At the PBE+D3(BJ) level, Mo<sub>2</sub>S<sub>2</sub>SeTe (P3m1) (-2% uniaxial strain along [0001]) shows a cell volume per atom of 19.1 Å^3/atom.
At the MACE-MPA-0 (machine-learned potential) level, ZnMnSeS (P3m1) (+0.8% biaxial strain in the (0001) plane) shows a ΔE vs. the undeformed cell of 0.709 meV/atom and a direction-averaged in-plane stress σ<sub>ip</sub> (positive for tension) of 0.613 GPa.